Q: What does HSE06 + SOC give for electron transport in Sr₆CaSnB₆O₁₈ (R3̄)?
A: The (PF/τ)_max (300 K) is 3.2 ×10¹⁰ W/(m K² s), the (PF/τ)_max (600 K) is 8.3 ×10¹⁰ W/(m K² s) and the (PF/τ)_max (900 K) is 13 ×10¹⁰ W/(m K² s).